DFT results

HSE06 (relaxed in HSE06) gives Cl_O in amorphous In-Zn oxide (In:Zn = 1:3) (on a fourfold-coordinated O site with Zn neighbors at 1.92, 1.96, 1.99 and 2.02 Å in the defect-free host) (remark: a learned potential made the glass; not checked against measurements; one site in one model) a Fermi level, counted upwards from the conduction band minimum, at which the ion takes two electrons and parts into a neutral O vacancy and a distant ion (charge +1) of 1.18 eV. PBEsol ΔSCF on r2SCAN+rVV10 geometries gives a Ti atom (bonded to 4 Cl, and to O and F of the surface) of intact adsorbed TiCl4 on a-HfO2 (6.7 F/nm²) (surface coverage 0.84 nm⁻²) (remark: its lab check passed, but had no case like this; one small patch, and a learned potential made the glass; the surface is metastable, as it has a lower form; its calibration, in a metal, may not carry over; a bond of the surface opens; less sure, as electrons probably drifted into a level that the hole pulls down; less sure for a transition metal in a compound) a Ti 2p3/2 BE (vs. E_vac of the adsorbate-free surface, one-point calibration to experiment) of 463.16 eV.